First-principles data

crystal; case; theory; remark; result
shorted MIM capacitor with a wurtzite Al0.67Sc0.33N(0001) dielectric and Mo(110) electrodes; 8 cation planes thick, ordered alloy with zigzag chains of the rarer cation, bcc Mo strained to fit the film, single domain, with Ga in place of all the outermost cations at its top interface, polarized away from the top interface; LDA on r2SCAN+rVV10 geometries; "the same calculation in HSE06 missed its lab check; an interface reacted"; "electron barrier height for polarization directed away from the interface 0.41 eV; n-type Schottky barrier with polarisation pointing towards the interface 1.18 eV; Φ_p (P pointing away from the interface) 2.50 eV; hole barrier height for polarization directed toward the interface 1.74 eV"
shorted capacitor of polar (Pca21) Hf0.5Zr0.5O2 (001) on Ti-ended TiN(111) and under W(110); 8 cation planes thick, ordered alloy, rock-salt TiN and bcc W strained to fit the film, abrupt single-domain model, polarization counted from cubic fluorite, polarized away from the top interface; r2SCAN+rVV10; "the same calculation in HSE06 missed its lab check; the film became distorted at an interface"; n-type Schottky barrier with polarisation pointing towards the interface 0.39 eV
wurtzite-phase AlN (0001) layer between two grounded Ru (0001) contacts; 8 cation planes thick, hcp Ru strained to fit the film, abrupt single-domain model, with 1/3 N added for each outermost cation at its top interface, polarized toward the top interface; PBEsol with a finer k-mesh on r2SCAN+rVV10 geometries; the same calculation in HSE06 missed its lab check; "electron barrier height for polarization directed away from the interface 2.60 eV; n-type Schottky barrier with polarisation pointing towards the interface 2.52 eV; Φ_p (P pointing away from the interface) 1.62 eV; hole barrier height for polarization directed toward the interface 1.70 eV"
MFM capacitor of wurtzite-structure Al0.67Sc0.33N (0001) on Pt(111) and under Au(111), with the electrodes shorted; 8 cation planes thick, ordered alloy with zigzag chains of the rarer cation, fcc Pt and fcc Au strained to fit the film, abrupt single-domain model, polarized toward the top interface; PBEsol with a finer k-mesh on r2SCAN+rVV10 geometries; the same calculation in HSE06 missed its lab check; "electron barrier height for polarization directed away from the interface 1.43 eV; n-type Schottky barrier with polarisation pointing towards the interface 1.14 eV; Φ_p (P pointing away from the interface) 1.26 eV; hole barrier height for polarization directed toward the interface 1.54 eV"
short-circuited Rh(111)/Hf0.5Zr0.5O2(111)/Rh(111) capacitor with the film in the ferroelectric Pca2_1 phase; 6 cation planes thick, ordered alloy, fcc Rh strained to fit the film, abrupt single-domain model, polarization counted from cubic fluorite, with 1/2 F added for each outermost cation at its top interface, polarized toward the top interface; TASK on r2SCAN+rVV10 geometries; "the same calculation in HSE06 missed its lab check; rough, as the potential in the film isn't linear; the film became distorted at an interface"; "electron barrier height for polarization directed away from the interface 2.66 eV; n-type Schottky barrier with polarisation pointing towards the interface 2.95 eV; Φ_p (P pointing away from the interface) 2.74 eV; hole barrier height for polarization directed toward the interface 2.45 eV"
shorted MIM capacitor with a wurtzite AlN(0001) dielectric and Pt(111) electrodes; 8 cation planes thick, fcc Pt strained to fit the film, abrupt single-domain model, with 1/3 N added for each outermost cation at its top interface, polarized away from the top interface; r2SCAN+rVV10; "the same calculation in HSE06 missed its lab check; an electrode reconstructed"; "electron barrier height for polarization directed away from the interface 2.60 eV; n-type Schottky barrier with polarisation pointing towards the interface 3.52 eV; Φ_p (P pointing away from the interface) 2.36 eV; hole barrier height for polarization directed toward the interface 1.43 eV"
short-circuited WSi2(110)/wurtzite Al0.86B0.14N(0001)/WSi2(110) capacitor; 8 cation planes thick, ordered alloy with zigzag chains of the rarer cation, tetragonal WSi2 strained to fit the film, single domain; r2SCAN+rVV10; "the same calculation in HSE06 missed its lab check; an interface reacted"; "electron barrier height for polarization directed away from the interface 3.06 eV; n-type Schottky barrier with polarisation pointing towards the interface 2.55 eV; Φ_p (P pointing away from the interface) 2.01 eV; hole barrier height for polarization directed toward the interface 2.52 eV"
short-circuited NiAl(001)/Ga0.67Sc0.33N(0001)/NiAl(001) capacitor with a wurtzite film and Ni-terminated electrodes; monodomain layer 8 cation planes thick, lower-fraction cation ordered into zigzag chains, abrupt junctions, NiAl (CsCl prototype) strained to be commensurate with the layer; HSE06 band edges on the r2SCAN+rVV10 line-up; this method missed its lab check; "electron barrier height for polarization directed away from the interface 2.34 eV; n-type Schottky barrier with polarisation pointing towards the interface 1.93 eV; Φ_p (P pointing away from the interface) 1.97 eV; hole barrier height for polarization directed toward the interface 2.38 eV"
shorted Hf0.5Zr0.5O2 FeCAP (Pca21 phase, (001) orientation) with TiC(110) on both sides; 8 cation planes thick, ordered alloy, rock-salt TiC strained to fit the film, single domain, polarization counted from cubic fluorite; PBEsol with a finer k-mesh on r2SCAN+rVV10 geometries; "the same calculation in HSE06 missed its lab check; an electrode reconstructed; an interface reacted"; "electron barrier height for polarization directed away from the interface 1.59 eV; n-type Schottky barrier with polarisation pointing towards the interface 1.08 eV; Φ_p (P pointing away from the interface) 2.45 eV; hole barrier height for polarization directed toward the interface 2.96 eV"
ferroelectric t-PbZr0.5Ti0.5O3(001) (P4mm) between (001)-oriented palladium plates with no voltage across them; 17-cation-plane film ending in (Zr,Ti)O2, chemically ordered alloy, fcc Pd lattice-matched to the film, atomically abrupt single-domain model; r2SCAN+rVV10; "the same calculation in HSE06 missed its lab check; sensitive to spin"; "electron barrier height for polarization directed away from the interface 1.73 eV; n-type Schottky barrier with polarisation pointing towards the interface 0.55 eV; Φ_p (P pointing away from the interface) 1.09 eV; hole barrier height for polarization directed toward the interface 2.27 eV"
a shorted capacitor of polar (Pca21) Hf0.5Zr0.5O2 (001) on Ti-ended TiN(111) and under Ta(110); 8 cation planes thick, ordered alloy, rock-salt TiN and bcc Ta strained to fit the film, abrupt single-domain model, polarization counted from cubic fluorite, polarized toward the top interface; TASK on r2SCAN+rVV10 geometries; the same calculation in HSE06 missed its lab check; "electron barrier height for polarization directed away from the interface 1.25 eV; n-type Schottky barrier with polarisation pointing towards the interface 2.02 eV; Φ_p (P pointing away from the interface) 4.11 eV; hole barrier height for polarization directed toward the interface 3.34 eV"
short-circuited WSi2(110)/wurtzite Al0.86Sc0.14N(0001)/WSi2(110) capacitor; 8 cation planes thick, ordered alloy with zigzag chains of the rarer cation, tetragonal WSi2 strained to fit the film, abrupt single-domain model; TASK on r2SCAN+rVV10 geometries; "the same calculation in HSE06 missed its lab check; the electrode is strained by up to 7.7%; an electrode reconstructed"; "electron barrier height for polarization directed away from the interface 2.01 eV; n-type Schottky barrier with polarisation pointing towards the interface 2.45 eV; Φ_p (P pointing away from the interface) 2.65 eV; hole barrier height for polarization directed toward the interface 2.21 eV"